{"compound": "BaMg5Al2", "space_group": "Immm", "system": "Sr substituting for Ba, 12.5% Sr", "method": "PBEsol", "DOS near EF (about ±0.4 eV) [states/eV per atom]": 0.434}
{"compound": "Y2Se3", "space_group": "C2/m", "system": "neutral Y vacancy (site 3 of 3), 30-atom cell", "method": "DD-r²SCANH", "computed energy separation between the highest filled and lowest empty states [eV]": 1.325, "net magnetic moment of the simulation cell (spin only) [μB]": 1, "highest spin moment of any atom [μB]": 0.560}
{"compound": "Al₃CoRhRu(112̄0) surface", "space_group": "P3m1", "system": "4.1 Å thick film", "method": "PBEsol", "DOS near EF (about ±0.2 eV) [states/eV per atom]": 1.001, "spin polarization ratio near the Fermi energy [%]": -42.08, "highest spin moment of any atom [μB]": 1.160}
{"compound": "Ir₂Ta", "system": "(010)-cut slab, ca. 12 Å thick", "method": "HSE06", "DOS near EF (about ±0.2 eV) [states/eV per atom]": 0.349}
{"compound": "CuSe₂(0001) surface", "space_group": "P6₃/mmc", "system": "9.7 Å thick film", "method": "MACE-MPA-0 (machine-learned potential)", "surface energy per unit area [J m⁻²]": 0.35}
{"compound": "Ir₃La₇", "space_group": "P6₃mc", "system": "neutral lanthanum vacancy (site 1 of 3), supercell of 40 atoms, under iridium-rich conditions", "method": "BLYP", "remark": "doubtful: it includes the strain energy of another functional's geometry", "formation energy [eV]": 1.07}
{"compound": "Ru₂LaGe₂", "space_group": "I4/mmm", "method": "r²SCAN+SOC", "DOS near EF (about ±0.2 eV) [states/eV per atom]": 0.413}
{"compound": "Nb₃TaHf₃C₇", "space_group": "Cm", "method": "r2SCAN", "length of lattice vector a [Å]": 5.563, "unit-cell parameter b [Å]": 3.212, "lattice constant c [Å]": 18.46}
{"compound": "Ga₈S₈TeSe₃", "space_group": "Pmm2", "method": "HSE06", "E_form [eV/atom]": -0.74}
{"compound": "Sc3Si5", "space_group": "P1", "system": "neutral Si vacancy (8-fold site), 32-atom cell, Si-rich", "method": "LDA", "remark": "doubtful: it includes the strain energy of another functional's geometry", "formation energy [eV]": 1.31}
{"compound": "MnKCl₃(100) surface", "space_group": "P4/mbm", "system": "6.9 Å thick film", "method": "r2SCAN", "remark": "not the ground state", "EA [eV]": 2.87}
{"compound": "PdK₄As₂", "space_group": "R3̄m", "method": "HSE06", "DOS near EF (about ±0.2 eV) [states/eV per atom]": 0.263}
{"compound": "CrCsTe₂(112̄0) surface", "space_group": "R3̄m", "system": "6.2 Å thick film", "method": "r2SCAN", "workfunction [eV]": 3.36}
{"compound": "Hf2Ge", "space_group": "I4/mcm", "method": "MACE-MPA-0 (machine-learned potential)", "volume per atom [Å³ per atom]": 19.4}
{"compound": "PtSn₂Se₆", "space_group": "R3̄", "system": "two-dimensional crystal, 1-layer slab", "method": "HSE06", "remark": "doubtful", "reciprocal of the direction-averaged inverse hole effective mass [m_0]": 0.641}
{"compound": "Y2Pd4Sn", "space_group": "R-3m", "method": "PBEsol", "E_form [eV/atom]": -0.82}
{"compound": "chalcopyrite CdSiP₂(110) surface", "system": "14.0 Å thick film", "method": "PBEsol", "surface energy per unit area [J m⁻²]": 0.81}
{"compound": "Cd₅Se₃Te₂", "space_group": "I4̄m2", "method": "r2SCAN", "volume per atom [Å³ per atom]": 31.3}
{"compound": "Cu₃NiPt₂(001) surface", "space_group": "I4₁/amd", "system": "5.5 Å thick film", "method": "r2SCAN", "remark": "doubtful: the cells may be in different spin or electronic states, so their differences needn't come from the stated change", "workfunction [eV]": 5.16}
{"compound": "CrLaP₂O₈", "space_group": "P3̄", "method": "PBEsol+DMFT", "largest persistent d-electron local moment in the paramagnet [μB]": 2.936, "maximum short-time (τ = 0) d-shell moment [μB]": 3.071}
{"compound": "Ca2MnSnSe4", "space_group": "P2/m", "system": "neutral Mn vacancy, 32-atom cell", "method": "LDA", "remark": "doubtful: the moment doesn't fit the electron count, so bands are partly filled on this k-mesh", "net magnetic moment of the simulation cell (spin only) [μB]": 13.14, "highest spin moment of any atom [μB]": 4.210}
{"compound": "Ir₅Ru", "space_group": "P4/mmm", "method": "PBEsol", "DOS near EF (about ±0.2 eV) [states/eV per atom]": 0.897}
{"compound": "In2Se5", "space_group": "I4/m", "system": "neutral Se vacancy (3-fold site), 28-atom cell", "method": "r2SCAN", "mean outward NN displacement Δr around the defect [Å]": -0.356, "maximum atomic displacement in the host lattice [Å]": 1.485}
{"compound": "Fe₅Hf", "space_group": "F4̄3m", "system": "copper dopant on an iron site (16-fold site), 1 in every 20 substituted", "method": "r2SCAN", "DOS near EF (about ±0.4 eV) [states/eV per atom]": 0.549, "spin polarization ratio near the Fermi energy [%]": -38.92, "net magnetic moment of the simulation cell (spin only) [μB]": 43.45, "highest spin moment of any atom [μB]": 3.034}
{"compound": "ScZr4In", "space_group": "Cmmm", "system": "(010) surface, 21.2 Å film", "method": "HISS", "DOS near EF (about ±0.2 eV) [states/eV per atom]": 1.031}
{"compound": "Pd₁₄FeNb", "space_group": "P4/mmm", "system": "cobalt dopant on a palladium site (site 4 of 5), 1 in every 28 substituted", "method": "HSE06", "DOS near EF (about ±0.4 eV) [states/eV per atom]": 0.498, "spin polarization ratio near the Fermi energy [%]": -16.31, "net magnetic moment of the simulation cell (spin only) [μB]": 11.54, "highest spin moment of any atom [μB]": 3.819}
{"compound": "Al₂CuIr", "space_group": "Fm3̄m", "system": "neutral antisite copper on the aluminum sublattice, 32-atom supercell, elemental reference states", "method": "PBEsol", "formation energy [eV]": 0.89}
{"compound": "BiInRbH", "space_group": "R3m", "system": "tellurium dopant on a bismuth site, 1 in every 8 substituted", "method": "vdW-DF2", "remark": "doubtful: it includes the strain energy of another functional's geometry", "energy of substitution [eV]": -0.64}
{"compound": "TiRhCo4", "space_group": "F-43m", "system": "neutral Co vacancy, 24-atom cell, from the pure elements", "method": "r2SCAN", "remark": "doubtful", "formation energy [eV]": 1.40}
{"compound": "cubic perovskite CdCsF₃", "system": "mercury dopant on a cadmium site, 1 in every 7 substituted", "method": "r2SCAN", "length of lattice vector a [Å]": 4.503, "average nearest-neighbor distance at the 6-coordinate dopant site [Å]": 2.307, "relative change in volume per atom [%]": 1.029}
{"compound": "Ru₂VMg(110) surface", "space_group": "P4/mmm", "system": "4.2 Å thick film", "method": "r²SCAN+rVV10", "remark": "doubtful: it includes the strain energy of another functional's geometry", "surface energy per unit area [J m⁻²]": 2.57}
{"compound": "Sn2SiGe4C", "space_group": "Pm", "method": "HSE06", "remark": "doubtful: it includes the strain energy of another functional's geometry", "E_form [eV/atom]": 0.36}